Compound; Space group; Case; Method; Computed bandgap energy [eV]
RuCoSi4; R-3m; at 10 GPa; DFT-PBEsol; 0.00